Calculated properties

Q: What does DFT-LDA give for LiSr4Fe3O12 (Im-3m)?
A: The density of states within about 0.4 eV of the Fermi level is 0.415 states/eV per atom and the largest spin moment on one atom is 2.346 μB.

Q: What does WC give for V_Sc (q = 0) (12-fold site) in Sc₅InAl₂ (I4/mcm, tetragonal) (32 atoms/cell)?
A: The density of states within about 0.4 eV of the Fermi level is 1.151 states/eV per atom.

Q: What does r2SCAN+D3(BJ) give for Al_B (6-fold site) in Ru₂B₃ (P6₃/mmc, hexagonal) (1 out of 24)?
A: The density of states within about 0.4 eV of the Fermi level is 0.216 states/eV per atom.

Q: What does DFT (r2SCAN) give for a neutral Mg interstitial in Mg2Ni3In3 (P63/mcm) (32-atom cell)?
A: The density of states within about 0.4 eV of the Fermi level is 0.308 states/eV per atom.

Task: estimate the DFT (r2SCAN) result for Hᵢ (q = 0) in YSc₂InN (P4/mmm, tetragonal) (30 atoms/cell).
Answer: density of states within about 0.4 eV of the Fermi level 0.445 states/eV per atom

Q: What does DFT (r2SCAN) give for PdNb2Se6 (C2/m)?
A: The density of states within about 0.4 eV of the Fermi level is 0.187 states/eV per atom.

Q: What does r2SCAN+D3(BJ) give for Hf₃TaN₄ (Pmm2, orthorhombic)?
A: The density of states within about 0.4 eV of the Fermi level is 0.307 states/eV per atom.

Task: estimate the hybrid DFT (HSE06) result for Co_W in tungsten diarsenide (WAs₂) (C2/m, monoclinic) (1 out of 12).
Answer: density of states within about 0.4 eV of the Fermi level 0.243 states/eV per atom

Task: estimate the DFT (r2SCAN) result for V_Cu (q = 0) (site 1 of 4) in AgCu₃In (P1̄, triclinic) (30 atoms/cell).
Answer: density of states within about 0.4 eV of the Fermi level 0.295 states/eV per atom

Q: What does DFT (PBEsol) give for Cuᵢ (q = 0) in Ba₂TaAs₃ (Cmcm, orthorhombic) (24 atoms/cell)?
A: The density of states within about 0.4 eV of the Fermi level is 0.262 states/eV per atom.

Q: What does SOGGA give for Au_Al in manganese aluminum (MnAl) (P4/mmm, tetragonal) (1 out of 16)?
A: The density of states within about 0.4 eV of the Fermi level is 0.608 states/eV per atom, the spin polarisation near the Fermi level is -37.61 %, the net spin moment of the cell is 37.32 μB and the largest spin moment on one atom is 2.363 μB.

Q: What does r2SCAN-L give for Sc substituting for Zr in Zr2SbP (P63/mmc) (1 in 16)?
A: The density of states within about 0.4 eV of the Fermi level is 0.381 states/eV per atom.

Task: estimate the hybrid DFT (HSE06) result for V_Ag (q = 0) in Zr₆AgIn (Pm3̄, cubic) (32 atoms/cell).
Answer: density of states within about 0.4 eV of the Fermi level 0.813 states/eV per atom

Task: estimate the EV93 result for Ti₆NiAl₂ (P6̄2m, hexagonal).
Answer: density of states within about 0.4 eV of the Fermi level 1.084 states/eV per atom

Q: What does DFT (PBEsol) give for Li substituting for Mg in SrMg2In9 (P4/mmm) (1 in 8)?
A: The density of states within about 0.4 eV of the Fermi level is 0.419 states/eV per atom.

Task: estimate the hybrid DFT (HSE06) result for MnFeGa₁₂ (Amm2, orthorhombic).
Answer: density of states within about 0.4 eV of the Fermi level 0.235 states/eV per atom

Task: estimate the TM result for HfPdGe (P6₃mc, hexagonal).
Answer: density of states within about 0.4 eV of the Fermi level 0.258 states/eV per atom

Q: What does DFT (r2SCAN) give for TiMo₂S₆ (Cm, monoclinic)?
A: The density of states within about 0.4 eV of the Fermi level is 0.336 states/eV per atom.

Task: estimate the r2SCAN+SOC result for CaTaPd₆ (P4/mmm, tetragonal) (remark: doubtful).
Answer: density of states within about 0.4 eV of the Fermi level 0.254 states/eV per atom

Task: estimate the DFT (PBEsol) result for Hf_Sn in L12 Ni₃Sn (1 out of 8).
Answer: density of states within about 0.4 eV of the Fermi level 0.799 states/eV per atom

Q: What does hybrid DFT (HSE06) give for Li substituting for Zn in AuCu2Zn (P4/mmm) (1 in 8)?
A: The density of states within about 0.4 eV of the Fermi level is 0.237 states/eV per atom.

Task: estimate the DFT-LDA result for Sb_Se (site 1 of 3) in Nb₂Mo₂S₅Se₃ (P1, triclinic) (1 out of 6).
Answer: density of states within about 0.4 eV of the Fermi level 0.569 states/eV per atom

Task: estimate the BEEF-vdW result for Sn_Si in Y₄SiPTe₂ (P2/m, monoclinic) (1 out of 4).
Answer: density of states within about 0.4 eV of the Fermi level 0.299 states/eV per atom

Q: What does DFT (PBEsol) give for NbRuCoAg (Pmmm)?
A: The density of states within about 0.4 eV of the Fermi level is 0.713 states/eV per atom, the spin polarisation near the Fermi level is -43.69 % and the largest spin moment on one atom is 0.800 μB.

Q: What does DFT (r2SCAN) give for Sc₃SnN₂ (P6₃/mmc, hexagonal)?
A: The density of states within about 0.4 eV of the Fermi level is 0.246 states/eV per atom.

Task: estimate the hybrid DFT (HSE06) result for a neutral H interstitial in ScCu8Sn3 (P3m1) (36-atom cell).
Answer: density of states within about 0.4 eV of the Fermi level 0.267 states/eV per atom

Q: What does DFT-LDA give for HfNiGe (Pnma, orthorhombic)?
A: The density of states within about 0.4 eV of the Fermi level is 0.407 states/eV per atom.

Task: estimate the HSE12s result for vanadium incorporated on the Nb sublattice in Nb₂MoNi (P4/mmm, tetragonal) (1 out of 16).
Answer: density of states within about 0.4 eV of the Fermi level 0.595 states/eV per atom

Task: estimate the DFT (PBEsol) result for Sc_Zr in CaY₂ZrP₄ (P2/m, monoclinic) (1 out of 4).
Answer: density of states within about 0.4 eV of the Fermi level 0.223 states/eV per atom

Q: What does DFT-LDA give for ScMnFeB₂ (I4̄m2, tetragonal)?
A: The density of states within about 0.4 eV of the Fermi level is 0.611 states/eV per atom, the spin polarisation near the Fermi level is 23.19 % and the largest spin moment on one atom is 1.694 μB.

Q: What does hybrid DFT (HSE06) give for Al_Co (q = 0) in CoAl₅ (I4/mcm, tetragonal) (24 atoms/cell)?
A: The density of states within about 0.4 eV of the Fermi level is 0.278 states/eV per atom.

Q: What does DFT (r2SCAN) give for V_Cd (q = 0) in Cd₄FeOSe₄ (I4̄, tetragonal) (30 atoms/cell)?
A: The density of states within about 0.4 eV of the Fermi level is 0.214 states/eV per atom, the spin polarisation near the Fermi level is -98.29 %, the net spin moment of the cell is 14 μB and the largest spin moment on one atom is 3.714 μB.